Simulation summary

A two-dimensional (2D) nanosheet of 3R-NbSe2 (4 ML) was studied in optB86b-vdW, where its electronic DOS in a window of about ±0.2 eV centered on the Fermi energy equals 0.878 states/eV per atom.
Rh was studied in revPBE, where its electronic DOS in a window of about ±0.2 eV centered on the Fermi energy equals 1.274 states/eV per atom and its avg. Fermi velocity v_F equals 6.202 10⁵ m/s.
the Cu2CoO3(100) surface in Pmmn (7.6 Å thick film) was studied in DFT (PBE) (remark: not the ground state), where its electronic DOS in a window of about ±0.2 eV centered on the Fermi energy equals 0.737 states/eV per atom, its spin polarization P close to the Fermi level equals -19.18 % and its largest local magnetic moment (spin contribution) equals 2.185 μ_B.
Within PBE+D3(BJ), a two-dimensional (2D) nanosheet of TiSSe in P3m1 (3 ML) is found to have an electronic DOS in a window of about ±0.2 eV centered on the Fermi energy of 0.233 states/eV per atom.
The (001) surface of OsO2 in P42/mnm (6.4 Å film) was studied in DFT-LDA, where its electronic DOS in a window of about ±0.2 eV centered on the Fermi energy equals 0.501 states/eV per atom.
Within r2SCAN meta-GGA, the C49 TiSi2(001) surface in Cmcm (5.3 Å thick film) is found to have an electronic DOS in a window of about ±0.2 eV centered on the Fermi energy of 0.431 states/eV per atom.
the NbW(100) surface in Cmmm (8.0 Å thick film) was studied in WC, where its electronic DOS in a window of about ±0.2 eV centered on the Fermi energy equals 1.011 states/eV per atom.
NbMoS4 in Cm was studied in PBE+D3(BJ), where its electronic DOS in a window of about ±0.2 eV centered on the Fermi energy equals 0.486 states/eV per atom.
Within WC, the WTiO4(100) surface in I-4m2 (7.8 Å thick film) (remark: doubtful) is found to have an electronic DOS in a window of about ±0.2 eV centered on the Fermi energy of 0.129 states/eV per atom.
tetragonal rutile VO2 was studied in DFT (PBE), where its electronic DOS in a window of about ±0.2 eV centered on the Fermi energy equals 0.502 states/eV per atom, its spin polarization P close to the Fermi level equals 99.57 % and its largest local magnetic moment (spin contribution) equals 0.852 μ_B.
Within DFT (PBEsol), a slab model of the (110) surface of MgTaN2 (thickness ≈ 9 Å, indexed as {100} in the underlying cubic cell, Cd substituted for the outermost Mg) is found to have an electronic DOS in a window of about ±0.2 eV centered on the Fermi energy of 0.284 states/eV per atom.
the GaVC2(11-20) surface in P3m1 (5.1 Å thick film) was studied in DFT (PBE), where its electronic DOS in a window of about ±0.2 eV centered on the Fermi energy equals 0.339 states/eV per atom.